Calculated properties

r²SCAN+U predicts that the Bi2CoTcO6(100) surface (C2/c) has a ΔE_ads(CO) at a metal/metalloid cation site of -1.06 eV.
RPBE gives the Cd4Te3Se(010) surface (Pmm2) (remark: relaxed again to a volume 10% larger than its try's) a DFT (RPBE) adsorption energy for C* of 5.66 eV.
DFT-HSE06 predicts that SrSc4Si5O17 (P21/m) has a calculated E_g (direct) of 6.60 eV.
DFT-r2SCAN predicts that Mg3Mn4Si4 (Immm) has a bulk modulus of 71 GPa.
DFT-r2SCAN gives NbSiO4 (Amm2) a mean atomic volume of 11.6 Å3/atom.
DD-RSH-CAM with spin-orbit coupling predicts that MgCd2Te3 (Cc) has a calculated energy band gap of 2.29 eV.
r²SCAN+U+rVV10 predicts that ZnMnCl4 (Cmcm) has a formation enthalpy of -1.47 eV per atom.
DFT-r2SCAN predicts that the MgZrAl2(212) surface (P4/mmm) has a surface formation energy of 1.63 J/m2.